Relaxed structures from a DFT study of an O vacancy near the interface of amorphous Hf0.5Zr0.5O2 on amorphous SiO2

They can include metastable forms and reference structures, such as a clean host or a free molecule. Learned potentials proposed many of the starting structures, and made any amorphous part.

A reaction's end (H2Hf20O149Si35Zr20, charge +2), relaxed in HSE06:
226
Lattice="11 0 0 0 11 0 0 0 24.4819" pbc="T T T"
O 6.956 3.704 0.046
Si 7.924 2.4 0.136
Hf 7.971 7.37 0.071
Zr 3.223 10.783 0.201
O 0.632 8.718 0.391
O 1.114 3.281 0.531
O 6.983 1.286 0.929
Hf 4.27 7.623 0.882
O 9.245 2.828 1.013
Zr 10.575 4.695 1.104
O 6.189 8.021 1.187
Hf 10.74 10.332 1.214
O 1.546 0.264 1.256
O 8.991 8.758 1.335
Zr 7.239 10.104 1.448
O 8.665 5.905 1.459
O 3.946 0.888 1.836
O 3.306 9.242 1.94
O 9.03 0.178 1.959
Zr 2.202 2.131 2.009
O 0.647 5.91 2.269
O 4.216 3.388 2.47
O 3.436 6.721 2.498
Hf 5.663 1.963 2.618
O 0.202 1.639 2.931
O 0.215 9.127 2.892
O 5.807 10.793 2.901
Hf 9.242 1.956 3.024
O 7.361 3.054 2.953
O 9.796 4.183 3.167
Hf 7.865 5.03 3.155
Hf 1.69 7.706 3.252
Zr 9.348 8.299 3.34
O 7.535 9.155 3.275
O 1.684 3.576 3.415
Zr 3.704 10.481 3.501
Zr 3.98 5.058 3.635
O 5.947 5.538 3.634
O 2.543 1.041 3.868
O 8.183 0.658 4.332
Zr 0.401 5.037 4.284
O 8.358 6.691 4.289
O 10.967 7.162 4.379
O 5.392 1.664 4.581
O 2.701 8.807 4.594
O 2.208 6.001 4.652
Zr 6.686 10.145 4.799
Hf 1.132 2.062 4.899
O 10.001 2.417 5.147
O 4.685 10.185 5.235
O 9.31 9.127 5.255
O 3.94 3.909 5.353
O 7.587 4.464 5.404
O 0.291 0.248 5.532
O 6.178 8.228 5.505
O 4.467 6.361 5.617
Zr 6.538 6.27 5.701
O 1.275 3.868 5.886
O 10.183 5.335 5.917
Zr 9.249 0.441 6.012
Zr 9.869 7.358 6.162
Hf 4.179 8.392 6.211
Hf 4.538 2.182 6.266
O 2.511 1.549 6.496
Zr 9.026 3.72 6.491
Hf 2.787 5.178 6.589
O 7.337 10.718 6.674
O 8.135 6.847 7.037
Zr 0.92 10.162 7.032
O 0.483 8.143 7.122
O 8.531 1.879 7.212
O 6.066 2.802 7.524
O 2.782 9.548 7.482
O 4.858 0.6 7.63
O 3.342 6.925 7.675
O 9.935 10.415 7.713
O 3.539 3.665 7.915
O 1.261 5.642 8.03
O 6.004 5.751 7.954
O 5.126 8.767 7.99
Zr 6.86 0.935 8.185
Zr 2.071 2.133 8.387
O 9.152 4.453 8.358
O 0.381 3.039 8.549
O 1.07 0.377 8.596
Hf 1.71 7.592 8.734
Hf 7.931 6.101 8.919
Hf 4.115 10.292 9.026
Hf 5.32 4.076 9.068
Zr 0.015 4.761 9.382
O 9.87 6.676 9.357
Hf 4.9 7.261 9.41
O 6.141 10.504 9.643
O 8.378 1.176 9.709
O 3.346 1.316 9.691
O 0.457 9.05 9.745
Zr 10.268 10.85 9.697
O 6.944 7.592 9.8
O 3.242 8.444 9.791
O 7.134 4.559 10.01
O 4.295 5.465 10.082
O 5.738 2.468 10.337
O 1.142 6.552 10.464
Hf 8.024 2.874 10.733
O 9.128 9.374 10.721
O 1.458 4.069 10.94
O 10.985 1.082 11.018
O 9.836 3.717 11.014
Zr 10.417 7.749 10.956
Zr 7.101 9.349 11.011
O 5.161 8.319 11.331
O 4.005 10.597 11.355
Hf 4.224 1.611 11.537
O 8.9 6.67 11.827
Hf 0.327 2.708 12.021
H 4.507 4.005 11.984
Hf 1.861 5.645 12.2
Si 4.21 9.258 12.254
O 7.273 10.809 12.292
O 2.457 2.038 12.485
O 7.828 2.362 12.58
H 4.579 3.721 12.682
O 0.481 7.077 12.767
O 2.835 8.692 12.91
O 7.19 8.118 13.03
O 5.416 1.47 13.07
Si 6.99 1.115 13.2
Si 8.322 6.958 13.279
O 3.36 6.004 13.407
O 0.817 4.426 13.477
O 5.135 9.613 13.556
O 0.349 1.856 13.834
Si 1.893 1.459 13.945
O 2.12 10.887 13.968
O 7.712 5.713 14.091
O 9.438 7.719 14.19
Si 0.008 7.428 14.314
Si 6.176 8.599 14.256
Si 2.253 9.346 14.306
O 7.449 0.862 14.716
Si 4.311 6.054 14.711
O 5.421 7.243 14.657
O 0.813 8.746 14.698
O 9.584 4.143 14.877
O 4.972 4.577 14.85
Si 0.14 4.572 14.989
O 2.754 2.155 15.089
O 0.316 6.173 15.256
O 7.128 9.32 15.334
Si 8.232 4.873 15.392
O 3.227 9.107 15.549
Si 7.739 10.764 15.843
O 7.131 3.845 15.969
O 3.536 6.308 16.112
O 0.759 3.826 16.248
Si 5.526 3.814 16.187
O 9.303 10.831 16.27
O 4.982 2.303 16.36
Si 3.442 1.848 16.521
O 8.62 5.923 16.559
O 3.213 0.321 16.912
O 0.393 1.288 17.01
Si 3.428 9.747 17.02
O 6.968 0.107 17.207
Si 1.001 2.748 17.437
Si 10.043 0.541 17.536
O 4.925 4.582 17.488
Si 4.264 6.064 17.549
O 4.929 9.541 17.488
O 2.603 2.683 17.622
O 5.552 7.006 17.762
Si 8.925 5.773 18.14
O 2.478 8.991 18.067
Si 6.196 10.154 18.232
O 9.186 1.694 18.304
O 8.951 4.22 18.502
O 10.269 6.562 18.536
O 3.191 6.451 18.686
O 7.057 8.875 18.721
O 10.316 10.433 18.678
O 0.304 3.168 18.83
O 7.77 6.385 19.039
Si 6.534 7.369 18.985
Si 9.72 2.979 19.142
Si 2.617 7.88 19.237
O 5.843 0.051 19.517
O 1.185 7.659 19.854
Si 10.658 7.226 19.958
Si 9.797 10.148 20.189
O 5.835 7.151 20.412
O 3.593 8.45 20.412
O 9.809 8.547 20.358
O 8.312 10.708 20.486
Si 6.87 0.394 20.709
O 9.466 2.854 20.735
O 7.022 1.986 20.837
O 10.45 6.137 21.148
O 10.8 10.909 21.216
Si 4.599 7.575 21.335
Si 8.146 2.792 21.667
O 3.767 6.301 21.862
O 7.6 4.261 22.026
O 6.18 10.864 22.062
O 0.931 1.885 22.64
O 0.982 7.523 22.629
O 5.253 8.438 22.557
Si 0.353 0.355 22.653
Si 10.613 6.596 22.695
O 5.064 4.238 22.811
O 2.476 4.137 22.888
Si 3.749 5.158 23.014
O 1.651 10.304 22.979
O 8.379 2.028 23.099
Si 6.571 4.621 23.227
O 9.353 7.44 23.188
Si 6.033 9.722 23.151
Si 1.865 2.818 23.59
O 6.721 6.148 23.638
Si 1.507 8.705 23.554
O 10.743 5.384 23.772
O 10.37 0.085 23.874
O 7.439 9.366 23.875
O 3.072 8.661 23.992
O 2.992 1.827 24.225
O 3.826 5.937 24.423
O 5.2 10.292 24.439
